Calculated properties

tetragonal ordered Ta0.5Nb0.5Au4 (P4/m, no. 83) / PBEsol / N(E) within ~0.2 eV of E_F 0.830 states/eV per atom